P2(ads) on Al$_3$Sc(111) with Al/Sc termination | rev-vdW-DF2 | shortest P–Al bond length between adsorbate and surface: 2.42 angstrom | shortest P–Sc bond length between adsorbate and surface: 2.64 angstrom | intra-adsorbate P–P bond length: 2.29 angstrom
P(CH$_3$)$_3$ adsorbed on θ-CuAl$_2$(001) with Al termination | rev-vdW-DF2 | shortest P–Al bond length between adsorbate and surface: 2.48 angstrom | internal C-P bond length of the adsorbate: 1.83 angstrom